At the r²SCAN+rVV10 level, a (120)-oriented surface of thallium metavanadate (TlVO3) (space group Pbcm) shows a surface energy of 0.36 J m⁻².
According to HSEsol, Lu12Y11MoO26(O2)11 (space group Cm) has a computed band gap of 2.26 eV.
At the r²SCAN level, an interstitial hydrogen atom in Zr5Si4 (space group P41212) shows a H–host binding energy for a single guest atom of 0.47 eV, a relaxation volume of one H interstitial of 0.9 Å³ and a ΔM_tot of the cell on adding one H atom of 0.00 Bohr magnetons.
According to r²SCAN, NbMg2N3 (space group P21/c) has a magnetization M of 0.00 μ_B/atom.
According to r²SCAN+rVV10, In2SiTe (space group I-42d) has an E_form of -0.14 eV per atom.
At the r²SCAN+rVV10 level, double perovskite BiYBa2O6 (space group Fm-3m) shows a ρ of 7.04 g/cm^3, an energy relative to competing phases of 7 meV per atom and an E_coh of 5.59 eV per atom.
According to r²SCAN, In2ZnGeN4 (space group I-42m) has a volume of 13.4 Å^3/atom.
At the evGW0 level, Zr3O3N2 (space group Cmcm) shows a computed band gap of 4.56 eV.